[GGA-PBEsol] SrCaZnN₂ (Cmcm): mean separation ⟨d⟩ between strontium and its 5 closest neighbors = 2.610 Å